ZB indium phosphide, substitutional zinc on the indium site (Zn_In) by HSE06 → d_min(Zn–P), q = -1 2.41 Å, displacement of Zn from the lattice site in charge state -1 0.02 Å
gas-phase ligand-exchange intermediate (reactants MoF₆ + AlH(CH₃)₂, products MoHF₅ + Al(CH₃)₂F), S = 0, new bonds formed and old bonds not yet broken by ωB97M-V//ωB97X-D3(BJ) (remark: not checked against measurements) → ΔH_298 with respect to the isolated reactants -122.1 kJ/mol
amorphous Al₂O₃ film surface with an areal OH density of 7.2/nm², MoO2Cl2 adsorbed on a full inhibitor layer of isopropanol (bound by iPrOH + OH* → C3H7O* + H2O; 3.6 per nm²), simulation cell cross-section 1.11 nm² by optB88-vdW//r2SCAN+rVV10 (remark: not checked against measurements; one patch of a glass that a learned potential made; the slab has a lower form) → molecular E_ads, negative for exothermic adsorption -0.58 eV
bare TiN (100) substrate, N atom (in C3H8N; bonded to 2 C, and to Ti of the surface) of the adsorbed product of the step Hf(NEtMe)4 → Hf(NEtMe)3* + NEtMe*, adsorbed at a surface density of 0.86 × 10¹⁴ per cm² by r2SCAN on r2SCAN+rVV10 geometries (remark: the product may have lower forms; the hole is probably overscreened in this small cell) → Bader atomic charge q(N) in the core-hole final state, hole charge counted -1.19 e, adsorbate Bader electron gain in the core-hole state (overstates charge transfer) 0.56
4H-silicon carbide (#186), vacancy–silicon complex (V_C–Si_C), 4H polytype, charge +1, spin 1/2, on the quasi-cubic site of C and the quasi-cubic site of C, about C1 symmetry, nucleus: Si with 3 C at 1.87 to 1.92 Å and 1 Si at 2.56 Å, 3.3 Å from the atom with the most spin by HSE06 (remark: the isotropic part lacks core polarization) → A_iso(²⁹Si) -35.4 MHz, ²⁹Si anisotropic HFCC A_aniso (A∥ = A_iso + 2A_aniso) -6.93 MHz
silicon-terminated MnP-type PtSi(100) with an atomically flat, uncontaminated surface, cut leaving the top layer 0.96 Å over a (Pt) layer, smallest surface repeat unit by PBEsol+SOC + Boltzmann transport (remark: the same calculation in r2SCAN missed its lab check on pure metals) → diffuse scattering fraction 1 - p (0 for specular scattering) 0.181, resistivity size-effect coefficient per surface, Δρ × t, thick-film limit, average over current directions 5.60 μΩ cm nm, resistivity increase due to surface scattering times film thickness, per surface, for thick films carrying current along [010] 9.39 μΩ cm nm, resistivity increase due to surface scattering times film thickness, per surface, for thick films carrying current along [001] 1.87 μΩ cm nm, surface diffuseness 1 − p of the unrelaxed structure (0 = fully specular) 0.250, dρ/d(1/t) per surface in the thick-film limit for specularity parameter p = 0 30.91 μΩ cm nm
bond cleavage in CH₃NH₂* yielding CH₃NH* and H* on the Mo/N-terminated (001) facet of β-phase Mo₂N by rev-vdW-DF2 (remark: this method missed its lab check) → forward barrier Ea,fwd, referenced to the adsorbed reactant 1.04 eV, apparent activation barrier, referenced to the gas-phase reactant -0.44 eV
single N-for-O substitution in a low-density model of amorphous InGaZnO₄ at 5.24 g/cm³, charge 0, with N bonded to Ga at 1.89 Å, Zn at 1.95 Å, In at 2.12 Å by r²SCAN (remark: a learned potential made the glass) → Bader charge of that N -1.14 e
Cu in place of one Al atom 2.1 Å below the Al/Co-terminated CoAl(110) surface by r2SCAN+rVV10 on rescaled rev-vdW-DF2 geometries (remark: the same calculation in rev-vdW-DF2 missed its lab check on pure metals; the slab may have a lower magnetic state) → Cu-for-Al substitution energy vs. solid copper and aluminum 2.08 eV, segregation energy relative to the equivalent site 4.1 Å below the surface (negative if this site is favored) 0.09 eV
Si–Si bond cleavage in Si(SiH₃)F₂-SiH₃ (a cluster model of silicon) via acid hydrolysis with aqueous H₃O⁺, associative alternative to the lowest reaction path identified, at 1 M etchant with 3 more explicit waters by DLPNO-CCSD(T)/CBS//B3LYP-D4 plus ωB97M-V/SMD solvation (remark: this method missed its lab check; probably too high, as the hydronium must stay beside the bond) → ΔG‡(25 °C, largest rise from reactants or any earlier minimum) 169.1 kJ/mol
potassium interstitial in amorphous Y₂O₃, +1 charge state, Fermi level at the middle of the gap, averaged over supercells using the most stable site in each by r2SCAN+rVV10 on r2SCAN geometries (remark: not checked against measurements; a learned potential made the glass; the glass settled further in some cells) → dissolution energy relative to bulk K -0.96 eV, solution energy with a gas-phase K atom as reference -1.88 eV
InN(0001)-(2×2)-In_ad, clean surface, reaction H2(g) → H* + H* (dissociative adsorption; H goes to the In adatom and H to the In rest atom) at an adatom and the nearest rest atom (bare In and bare In), periodic surface cell, 1.30 nm² by RPBE//r2SCAN+rVV10 (remark: r2SCAN+rVV10 missed its lab check on barriers; the path was followed in a higher electronic state) → forward reaction barrier from the adsorbed state 0.71 eV, activation energy for the back reaction 1.08 eV, overall reaction barrier, maximum energy rise from any state to a subsequent state 0.78 eV
beta-silicon nitride (#176), boron–boron complex (B_Si–B_Si), charge -1, spin 1/2, about Cs symmetry, nucleus: N with 1 B at 1.60 Å and 2 Si at 1.73 Å, 2.7 Å from the atom with the most spin, mean of 2 alike by DD-PBE0 on HSE06 geometries → isotropic hyperfine parameter A_iso of ¹⁴N 3.08 MHz, nitrogen-14 anisotropic hyperfine parameter (A∥ − a)/2 1.01 MHz, ¹⁴N NQCC -2.66 MHz, atomic spin population (Voronoi partitioning) 0.015 electrons
amorphous 4:2:3 indium-gallium-zinc oxide, Ga atom (bonded to 4 O; 2.96 Å from the defect) at interstitial H (charge +1; as a hydroxyl; nearest metals Zn at 2.4 Å, In at 2.5 Å, Zn at 2.6 Å, In at 2.7 Å and Ga at 3.0 Å) by LAK on r2SCAN geometries (remark: such values missed their lab check; a learned potential made the glass; the sign means little, as η is near 1) → C_Q(⁷¹Ga) 12.9 MHz
gaseous RuH4, name: ruthenium tetrahydride by ωB97M-V//ωB97X-D3(BJ) (remark: not checked against measurements; spin-contaminated) → vertical photodetachment energy of the anion 2.05 eV
the 180° domain wall on (11-20) in wurtzite ZnSe, the armchair inversion boundary, at +3% biaxial strain across the polar axis by HSE06 on r2SCAN+rVV10 geometries (remark: not checked against measurements) → σDW 109.2 mJ/m², energy barrier for domain-wall motion by one step, per unit area 104.7 mJ/m²
amorphous 3:1:2 indium-gallium-zinc oxide, In atom (bonded to 6 O; 3.32 Å from the defect) at interstitial H (charge -1; as H on metal; nearest metals In at 1.8 Å, In at 2.1 Å, Zn at 2.6 Å, Ga at 3.1 Å and In at 3.2 Å) by LAK on r2SCAN geometries (remark: such values missed their lab check, which had only other elements; a learned potential made the glass; usually not the lowest form at this charge) → ¹¹⁵In nuclear quadrupole coupling constant (C_Q) 194 MHz
conversion of aqueous [Pb(H₂O)₆]²⁺ to [Pb(C₃H₄N₂)(OH)(H₂O)₂]⁺ with uptake of one C₃H₃N₂⁻ and loss of 3 H₂O, ligand, in any protonation state: pyrazole by r2SCAN-D4/SMD//B3LYP-D4 with 12 explicit outer waters (remark: the same calculation in ωB97M-V/SMD missed its lab check; the method's mean absolute error on like measurements is 1.9 log units) → decadic logarithm of the complexation constant at 25 °C 7.4
rutile TiO₂ supercell (8 formula units) containing 1 oxygen vacancy and 2 Al substituting for Ti, energetically most favorable arrangement found, stress-free monoclinic cell (Cm), referred to ideal rutile axes with a ≤ b by LDA (remark: the same calculation in r2SCAN+rVV10 missed its lab check; a lower form of the rutile cell exists; undoped rutile TiO2 comes out much too soft) → ω_soft (E ∥ a) 271 cm-1, soft-mode frequency along the b axis 271 cm-1, polar soft-mode frequency ωSM along c 125 cm-1, soft-mode fraction of the ionic dielectric tensor component ε_ion,aa 0.11, relative contribution of the soft mode to the lattice dielectric constant along b 0.11, soft-mode fraction of the ionic dielectric tensor component ε_ion,cc 0.13
silicon (Si) (#227), interstitial C at the 30° Shockley partial, Burgers vector 1/6⟨112⟩, line along ⟨110⟩, glide plane (111), core structure: glide set, with its core atoms paired along the line, one defect per 15.4 Å of line by r²SCAN (remark: not checked against measurements) → Fermi level above the bulk VBM at which the defect in the bulk changes between charge states +1 and 0 0.12 eV, Fermi level above the bulk VBM at which the defect in the bulk changes between charge states 0 and -1 0.69 eV
hydroxylated wurtzite ZnO(0001) (5.6 bridging OH nm⁻²), reaction O-ZnEt* → O-ZnH* + CH2=CH2 (β-hydride elimination; following O-H* + ZnEt2 → O-ZnEt* + C2H6; the grafted Zn is bonded to one O and one OH of the surface), periodic surface cell, 1.08 nm² by ωB97M-V//r2SCAN+rVV10 (remark: not checked against measurements; the polar slab has an unscreened field) → ΔE_rxn (separated products) 1.44 eV, overall reaction energy to separated products, best site found 1.18 eV, reaction energy to the adsorbed products, before desorption 1.05 eV, E_des of the gaseous product 0.39 eV
As in place of one Rh atom 3.7 Å below the Rh(100) surface by BEEF-vdW on rescaled rev-vdW-DF2 geometries (remark: the same calculation in rev-vdW-DF2 missed its lab check on pure metals) → ΔE for host + AsH₃(g) → host with As in place of one Rh + 3/2 H₂(g) + Rh(s) -0.77 eV
gaseous Co(C2Me2)(CO)(NO), name: (2-butyne)(carbonyl)(nitrosyl)cobalt by ωB97M-V without VV10//ωB97X-D3(BJ) (remark: spin-contaminated) → net dipole moment 3.02 D
amorphous SiO2 with 4.1 OH per nm², C atom (in C5H13O2Si; bonded to 3 H and O; one of 2 alike) of the adsorbed product of the step O-H* + Si(nPr)(OMe)3 → O-Si(nPr)(OMe)2* + MeOH, coverage 0.69 per nm² by HSE06 ΔSCF on r2SCAN+rVV10 geometries (remark: not checked against measurements; one small patch, and a learned potential made the glass; the surface is metastable, as it has a lower form; the product may have lower forms) → core-level C 1s binding-energy shift (relative to C bonded to 3 H and O in gaseous Si(nPr)(OMe)3) 0.25 eV